Simulation summary

PET-MAD-S 1.6 (machine-learned potential) run on Ta2GaC MAX phase in P63/mmc, No. 194, biaxial ε∥ = -2%, (0001) plane finished: energy relative to the unstrained structure = 10.25 meV/atom, mean in-plane normal stress in the tension-positive convention = -6.084 GPa
PET-MAD-S 1.6+D3(BJ) (machine-learned potential) run on Hf4SnS3Se7 in P3m1, No. 156, ε_[1-100] = -0.8%, uniaxial finished: energy relative to the unstrained structure = 0.541 meV/atom, uniaxial stress (tension positive) = -0.910 GPa
EAM (force field) run on PdPt4 in C2/m, No. 12, ε_[010] = +0.5%, uniaxial finished: energy relative to the unstrained structure = 0.218 meV/atom, uniaxial stress (tension positive) = 0.936 GPa
SevenNet-l3i5 (machine-learned potential) run on CsRbNbCl4Br2 in I-4m2, No. 119, uniaxial ε_[001] = +3%, ε⊥ = 0 finished: energy relative to the unstrained structure = 1.135 meV/atom, uniaxial stress (tension positive) = 0.343 GPa
DFT (PBEsol) run on Ga2Al2NP3 in P3m1, No. 156, ε_[0001] = +1.5%, uniaxial finished: energy relative to the unstrained structure = 2.257 meV/atom, uniaxial stress (tension positive) = 2.711 GPa
DFT (PBEsol) run on Cu3Ag3In2 in R-3m, No. 166, +3% equibiaxial strain in (10-10), other strain components zero (remark: doubtful) finished: energy relative to the unstrained structure = 19.37 meV/atom
r2SCAN+D3(BJ) run on In3Al3Se2Te4 in Cm, +1% biaxial strain in the (001) plane finished: energy relative to the unstrained structure = 0.977 meV/atom, mean in-plane normal stress in the tension-positive convention = 0.498 GPa
DFT (PBEsol) run on ordered Sc0.25Ga0.5Al0.25N in Pm, No. 6, +6.75% [100]/[010] shear strain finished: energy relative to the unstrained structure = 12.83 meV/atom, σ_shear = 5.115 GPa
DFT (r2SCAN) run on Au3Cu2 in P-3m1, No. 164, ε_[11-20] = +3.6%, uniaxial (remark: doubtful) finished: energy relative to the unstrained structure = -0.803 meV/atom
DFT-LDA run on Heusler TiCo2Sn in Fm-3m, No. 225, biaxial ε∥ = +3%, (110) plane (remark: doubtful) finished: energy relative to the unstrained structure = 20.54 meV/atom, mean in-plane normal stress in the tension-positive convention = 7.520 GPa
DFT (r2SCAN) run on Li4HF3 in Pm-3m, No. 221, ε_[111] = -1.5%, uniaxial finished: energy relative to the unstrained structure = 1.300 meV/atom, uniaxial stress (tension positive) = -2.409 GPa
vdW-DF2 run on ordered Ta0.5Nb0.5N in Imm2, No. 44, biaxial ε∥ = -2%, (001) plane finished: energy relative to the unstrained structure = 21.51 meV/atom, mean in-plane normal stress in the tension-positive convention = -15.45 GPa
DFT (PBEsol) run on Sr2Cu3O5 in Immm, No. 71, biaxial ε∥ = -2.25%, (001) plane (remark: doubtful) finished: energy relative to the unstrained structure = 8.684 meV/atom
rVV10 run on C2H18CdN2O12S2 in P-1, +1.6% biaxial strain in the (001) plane, other dimensions held finished: energy relative to the unstrained structure = 1.207 meV/atom, mean in-plane normal stress in the tension-positive convention = 1.268 GPa
DFT (PBEsol) run on AgHg2GaTe4 in I-42m, No. 121, biaxial ε∥ = -1.5%, (001) plane finished: energy relative to the unstrained structure = 2.054 meV/atom, mean in-plane normal stress in the tension-positive convention = -0.682 GPa
PET-OMAD-S (machine-learned potential) run on NiAg8In5 in Amm2, -0.5% biaxial strain in the (001) plane finished: energy relative to the unstrained structure = 0.308 meV/atom, mean in-plane normal stress in the tension-positive convention = -0.556 GPa
AM05 run on Li5HCl4 in I4/mmm, No. 139, ε_[110] = +2%, uniaxial finished: energy relative to the unstrained structure = 0.939 meV/atom, uniaxial stress (tension positive) = 0.943 GPa
MEAM (force field) run on Mn5Fe in Cm, No. 8, biaxial ε∥ = -0.8%, (100) plane finished: energy relative to the unstrained structure = 0.756 meV/atom, mean in-plane normal stress in the tension-positive convention = -1.279 GPa
DFT (r2SCAN) run on Mg2Cd3ZnS6 in P2/m, No. 10, ε_[001] = -3%, uniaxial finished: energy relative to the unstrained structure = 5.717 meV/atom, uniaxial stress (tension positive) = -2.711 GPa
EAM (force field) run on Ti3Al7 in C2/m, -3.6% biaxial strain in the (001) plane, other dimensions held finished: energy relative to the unstrained structure = 46.04 meV/atom, mean in-plane normal stress in the tension-positive convention = -13.68 GPa
MACE-MPA-0 (machine-learned potential) run on MnCu4S5 in I-4, No. 82, biaxial ε∥ = -2%, (001) plane finished: energy relative to the unstrained structure = 2.288 meV/atom, mean in-plane normal stress in the tension-positive convention = -1.010 GPa
DFT (r2SCAN) run on Ag2HgSiSe3Te in Cm, No. 8, biaxial ε∥ = +0.75%, (010) plane finished: energy relative to the unstrained structure = 0.666 meV/atom, mean in-plane normal stress in the tension-positive convention = 0.545 GPa
SevenNet-l3i5 (machine-learned potential) run on orthorhombic dichromium boride, +3.6% equibiaxial strain in (001), other strain components zero finished: energy relative to the unstrained structure = 47.30 meV/atom, mean in-plane normal stress in the tension-positive convention = 20.30 GPa
r2SCAN+D3(BJ)-ATM run on α-niobium dioxide in I41/a, No. 88, +3.6% [001]/[110] shear strain finished: energy relative to the unstrained structure = 4.334 meV/atom, σ_shear = 3.305 GPa
DFT (r2SCAN) run on ordered Sr2Mg0.5Zn0.5Sb2 in Cm, No. 8, biaxial ε∥ = +1.5%, (001) plane finished: energy relative to the unstrained structure = 2.935 meV/atom, mean in-plane normal stress in the tension-positive convention = 0.955 GPa
GFN1-xTB (tight binding) run on ordered Sn0.2Ge0.4Si0.4 in Imm2, No. 44, ε_[100] = +4.5%, uniaxial finished: energy relative to the unstrained structure = 11.67 meV/atom, uniaxial stress (tension positive) = 3.133 GPa
PET-OMAD-S (machine-learned potential) run on Pb3CdSnTe5 in R3m, No. 160, +1.6% equibiaxial strain in (0001), other strain components zero finished: energy relative to the unstrained structure = 4.379 meV/atom, mean in-plane normal stress in the tension-positive convention = 1.342 GPa
PET-OMAD-S (machine-learned potential) run on BaAlAsPO8 in P3m1, No. 156, +1.8% [1-100]/[0001] shear strain finished: energy relative to the unstrained structure = 0.381 meV/atom, σ_shear = 0.459 GPa
DFT (PBEsol) run on ordered Mg0.25Cd0.75S0.5Se0.5 in R3m, No. 160, biaxial ε∥ = +3%, (0001) plane finished: energy relative to the unstrained structure = 13.10 meV/atom, mean in-plane normal stress in the tension-positive convention = 3.481 GPa
DFT (r2SCAN) run on Fe5Si in P-62m, No. 189, biaxial ε∥ = +0.5%, (0001) plane (remark: doubtful) finished: energy relative to the unstrained structure = 0.561 meV/atom, mean in-plane normal stress in the tension-positive convention = 1.371 GPa
CHGNet 0.3.0 (machine-learned potential) run on ordered Al0.5Ga1.5O3 in R3, No. 146, biaxial ε∥ = +2%, (0001) plane finished: energy relative to the unstrained structure = 9.281 meV/atom, mean in-plane normal stress in the tension-positive convention = 7.342 GPa
DFT (r2SCAN) run on SrMg2Hg6 in Immm, No. 71, biaxial ε∥ = +2.4%, (001) plane (remark: doubtful) finished: energy relative to the unstrained structure = 4.606 meV/atom